DFT results

Crystal & System & Functional & Remark & Result \\
\hline
excess W atom in non-crystalline Si$_2$N$_2$O & charge state +1, ground-state site in each structural model, averaged over models & r²SCAN & a learned potential made the glass; the guest binds to a flaw of the glass in some cells & net spin moment 2.3 μB \\
interstitial O near the interface of SiO2 on Si3N4 & 0.5 Å into the amorphous SiO2 from interface 2, bonded to 2 Si at charge +2, bonded to 2 Si at charge -2 & HSE06 & one site in one model & net spin moment (charge state +1) 1 μB; length of the O atom's shortest bond, to Si (charge state +1) 1.605 Å; intrinsic atomic orbital (IAO) charge of the O atom (charge state +1) -0.88 e; largest Hirshfeld spin of one atom, on N (charge state +1) 0.37 μB \\
F on N's site with added H near the interface of Al2O3 on GaN(0001) & Ga-face GaN(0001)/Al$_2$O$_3$, interface no. 1, 4.7 Å on the GaN side & HSE06 & one site in one model; its depth differs with its charge & net spin moment (charge state +2) 1 μB; largest Hirshfeld spin of one atom, on Ga (charge state +2) 0.30 μB \\
oxygen vacancy (V_O) close to the interface between amorphous La$_2$O$_3$ and amorphous SiO$_2$ & 0.5 Å deep in the a-La$_2$O$_3$ layer measured from interface 1, bonded to 2 La and 1 Si & HSE06 & one site in one model & net spin moment (charge state +1) 1 μB; shortest distance across the vacancy, Si-La (charge state +1) 3.54 Å; largest Hirshfeld spin of one atom, on Si (charge state +1) 0.38 μB \\